DFT results

Formula  Case  Method  Remark  Result
surface reaction CH2C(O)CHO* + O* ⟶ CH2C(O)CO* + OH* on the Cu(111) slab  -  harmonic transition-state theory on rev-vdW-DF2  this method missed its lab check on barriers  log10 k_fwd (s⁻¹ per site, unit coverages) at 200 °C 2.4; log10 k_fwd (s⁻¹ per site, unit coverages) at 300 °C 4.4; log10 k_fwd (s⁻¹ per site, unit coverages) at 400 °C 5.8; log10 of the reverse rate coefficient in s⁻¹ per surface site at 300 °C, for unit coverages of the reacting species 3.2
SiH2N(C(CH3)(NCH3))(CH3)* → Me-amd* + SiH2* on the Ni/Si-terminated NiSi(111) surface  Me-amd: N,N'-dimethylacetamidinate  harmonic transition-state theory on rev-vdW-DF2  this method missed its lab check on barriers  log10(kf/s⁻¹) at 200 °C 4.6; log10(kf/s⁻¹) at 300 °C 6.3; log10(kf/s⁻¹) at 400 °C 7.5; log10 of the reverse rate coefficient in s⁻¹ per surface site at 300 °C, for unit coverages of the reacting species 4.4
gas-phase dissociation GeMe3I⁺ → GeMe3⁺ + I  -  ωB97M-V//ωB97X-D3(BJ)  not checked against measurements  fragmentation energy at 0 K 0.73 eV
bare Ir(111)  surface Ir atom (bonded to 9 Ir, and to C of the adsorbate; 0.2 Å above the adsorbate-free surface's top heavy atom; one of 2 alike) beside the adsorbed product of the step ZnEt* → Zn* + Et* (earlier: ZnEt2 dissociates at its bond to Et), coverage 0.98 per nm²  r2SCAN ΔSCF on r2SCAN+rVV10 geometries  its lab check passed, but had no case like this; the product may have lower forms  iridium 4f7/2 electron binding energy below the Fermi level after calibration against a single experimental peak 60.48 eV; Ir 4f7/2 core-level shift with respect to the substrate line -0.33 eV; initial-state part of BE(Ir 4f7/2) − BE(substrate Ir 4f7/2) -0.44 eV; Ir 4f7/2 XPS shift due to final-state effects, measured from the substrate's own peak 0.11 eV
p(2×2) asymmetric-dimer phase of clean Si0.5Ge0.5(100)  Cl atom (in Cl2HSi; bonded to Si; one of 2 alike) of reacted SiHCl3 (split into Cl2HSi (on Ge) and Cl (on Si)), coverage 0.82 per nm²  r2SCAN ΔSCF on r2SCAN+rVV10 geometries  its lab check passed, but had no case like this; one random arrangement of the alloy; other products may be lower  Cl 2p3/2 core-electron binding energy (CEBE) from the adsorbate-free substrate's vacuum level on a scale anchored to one measured line 204.73 eV
one Ta dopant at a first-layer Mo lattice site of the Mo(110) slab  -  rev-vdW-DF2  this method missed its lab check on pure metals; run without spin, though it may be magnetic  Ta_Mo defect formation energy with chemical potentials from solid Ta and solid Mo -0.53 eV; energy of segregation from the corresponding site 4.4 Å deep to this site (negative if favorable) 0.00 eV
α-cristobalite SiO2(101) with 4.9 single silanols per nm²  band of the Si-O stretch of OH bonded to Hf and Si (mixed with the motion of the slab's own bonds; one mode per cell) at the reacting site after the step Hf-O-H* + HfCl4 → Hf-O-HfCl3* + HCl (earlier: HfCl4 binds at O-H and loses Cl as HCl, then H2O replaces the grafted group's Cl with OH, releasing HCl (three times)), 1.6 nm² cell  PBEsol  not checked against measurements; the product may have lower forms; less sure, as it couples to atoms that were held  IR intensity per cell with the field normal to the surface 1.0 km/mol
clean (0001) surface of ruthenium  reaction benzotriazole → C6H4N3* + H* (by N-H scission), 1.01 nm² cell  r2SCAN+rVV10  -  qB(reacting Ru, TS) from Bader charge analysis 0.12 e; qB(reacting N, TS) from Bader charge analysis -0.69 e; qB(reacting H, TS) from Bader charge analysis 0.13 e